DFT results

Q: What does DFT-r2SCAN give for Mg in hcp Ru at the symmetric tilt grain boundary with boundary plane (112̄3) and rotation axis [11̄00] (solute concentration at the boundary of 1 atom/0.83 nm²) (remark: not checked against measurements; the host has moments that may be an artifact)?
A: The FS segregation energy with the solute in its most stable site on either fracture surface, substitutional site in bulk Ru as zero (negative = bound) is -2.43 eV.